Computed values

Formula  Space group  Method  Mean atomic volume of the structure optimised with a machine-learned potential and not with DFT [A^3/atom]  E_f (MLIP energy and geometry, not DFT-relaxed) [eV per atom]  MLP-predicted formation energy with respect to competing phases for a structure relaxed by the MLP only, without DFT [meV/atom]
Ni3Zn2Sb4  P3m1  a learned potential, on a structure that the potential relaxed and DFT didn't  18.24  -0.225  62
rhombohedral YWN3  R3  a learned potential, on a structure that the potential relaxed and DFT didn't  13.24  -0.984  36
tetragonal Sr2Nd2Cd2H  I-4  a learned potential, on a structure that the potential relaxed and DFT didn't  29.19  -0.279  53
monoclinic Sc4Ti8C11  P2/m  a learned potential, on a structure that the potential relaxed and DFT didn't  11.28  -0.759  69